{"compound": "β-brass (CuZn)", "space_group": "Pm-3m, No. 221", "system": "at a pressure of 2.5 GPa", "method": "DFT (PBE)", "electronic density of states near the Fermi level (within about 0.2 eV) [states/eV per atom]": 0.249, "Fermi-surface average of vF [10⁵ m/s]": 13.45, "ħω_p (directional average) [eV]": 9.641, "direction-averaged ρλ [10⁻¹⁶ Ω m²]": 7.169}
{"compound": "Rb3As5O9", "space_group": "P31m, No. 157", "method": "HSE06@PBE", "theoretical Eg (direct) [eV]": 4.193}
{"compound": "strontium barium ruthenium oxide (SrBaRu2O6)", "space_group": "P4/mmm, No. 123", "system": "(001)-plane biaxial strain: -0.5%", "method": "DFT (PBEsol)", "volume per atom [Å3/atom]": 12.2}
{"compound": "MgLa2SiO6", "space_group": "P4/mmm, No. 123", "method": "SevenNet-l3i5 (machine-learned potential)", "volume per atom [Å3/atom]": 11.3}